Q: What does rev-vdW-DF2 give for the reaction CuI* + SiH3* → Cu* + SiH3I* on Cu(111)?
A: The Cu-I distance in the transition state (breaking bond) is 3.79 Å, the I-Si distance in the transition state (forming bond) is 2.86 Å, the magnitude of the transition state's imaginary frequency (rigid slab) is 131 cm-1, the net Bader charge on the adsorbate in the transition state is -0.17 e and the zero-point correction to the forward barrier is -0.02 eV.

Q: What does rev-vdW-DF2 give for *Al(N(CH₃)₂)3 + *CuI → *Al(N(CH₃)₂)3I + *Cu over θ-CuAl₂(001) (Al-terminated) (remark: the saddle is only one stage's, and another may be higher; DFT didn't follow the whole path)?
A: The Cu-I distance in the transition state (breaking bond) is 2.52 Å, the Al-I distance in the transition state (forming bond) is 3.38 Å, the magnitude of the transition state's imaginary frequency (rigid slab) is 81 cm-1, the net Bader charge on the adsorbate in the transition state is -1.91 e and the zero-point correction to the forward barrier is 0.00 eV.